DFT results

Formula, Space group, Case, Method, Result
Mg4IrAu3, P4/mmm, 193Ir Mössbauer spectrum, r²SCAN, Mössbauer quadrupole splitting of iridium 1.40 mm/s; Ir-site Vzz 9.08 ×10²¹ V/m²; η of the EFG at Ir 0.00
rhombohedral BaRhIrCu, No. 160, -, r²SCAN, Ir-site Vzz 19.3 ×10²¹ V/m²; η of the EFG at Ir 0.00; Ir NQCC (absolute value) 381 MHz; highest ν_NQR(Ir) 191 MHz
monoclinic Ba₄AgAu, No. 15, -, r²SCAN+rVV10, ρλ figure of merit along the worst transport axis 54.9 ×10⁻¹⁶ Ω m²
tetragonal MnAl₃, No. 139, -, r²SCAN with spin–orbit coupling, magneto-crystalline anisotropy energy density K_MCA -0.16 MJ/m³; E_MCA -0.059 meV per magnetic atom
cubic EuPtSi, No. 198, -, r²SCAN, Eu-site Vzz 0.82 ×10²¹ V/m²; Eu NQCC (absolute value) 17.8 MHz; highest ν_NQR(Eu) 5.35 MHz; Pt-site Vzz 33.8 ×10²¹ V/m²; η of the EFG at Pt 0.00
monoclinic Rb₃HgF₆, No. 14, -, r²SCAN, Hg-site Vzz -22.7 ×10²¹ V/m²; η of the EFG at Hg 0.18; Hg NQCC (absolute value) 212 MHz; highest ν_NQR(Hg) 107 MHz
monoclinic La₃AuC, No. 12, -, r²SCAN, "Drude plasma frequency 1.69 eV; Fermi velocity vF (rms) 2.07 ×10⁵ m/s; product of electrical resistivity ρ and carrier mean free path λ 38.6 ×10⁻¹⁶ Ω m²; smallest principal plasma frequency 1.55 eV; ωp,max 1.79 eV; ρ × λ (best axis) 35.0 ×10⁻¹⁶ Ω m²"
rhombohedral La₂Ru₃Zn, No. 166, -, r²SCAN with spin–orbit coupling, magneto-crystalline anisotropy energy density K_MCA 1.30 MJ/m³; E_MCA 0.31 meV per magnetic atom
Sc2IrGe2, P4/mbm, 193Ir Mössbauer spectrum, r²SCAN, Mössbauer quadrupole splitting of iridium -0.17 mm/s; Ir-site Vzz -1.10 ×10²¹ V/m²; η of the EFG at Ir 0.00
monoclinic Cu₂NiGeS₄, No. 5, -, r²SCAN, Weiss temperature θW -31 K
monoclinic Sr₂SnMoO₆, No. 14, -, HSE, calculated smallest direct gap 1.41 eV
tetragonal LaScHfIr₂, No. 119, 193Ir Mössbauer spectrum, r²SCAN, Mössbauer quadrupole splitting of iridium -4.34 mm/s; Ir-site Vzz -28.1 ×10²¹ V/m²; η of the EFG at Ir 0.09